DFT results

bulk solid phase of ZrF$_{4}$ (C2/c), etch reaction ZrF4(s) + 3 CH3OH(g) → ZrF(OCH3)3(g) + 3 HF(g) by HSE06-D3(BJ)//r2SCAN+rVV10 (remark: only r2SCAN+rVV10 has a lab check's verdict) => net reaction energy per atom removed 3.49 eV
amorphous-phase HfO$_{2}$, θ(F) = 6.7 nm⁻², reaction Hf* + 4 F* + 3 Ga(NMe2)3(g) → Hf vacancy + HfF(NMe2)3(g) + 3 GaF(NMe2)2(g) at a top Hf atom (originally bonded to 5 F and 1 O), 1.19 nm² cell by r2SCAN+rVV10 (remark: this method missed its lab check on which materials etch; one patch of a glass that a learned potential made; the surface is metastable, as it has a lower form) => net reaction energy per atom removed 5.56 eV